DFT results

Cu4Al3 (No. 148), neutral Cu_Al, 28-atom simulation cell by mBEEF → density of states within about 0.4 eV of the Fermi level 0.181 states/eV per atom
Cs3K2AgSb2(10-10) slab (No. 166), 8.9 Å thick by r²SCAN → surface energy 0.4 J/m2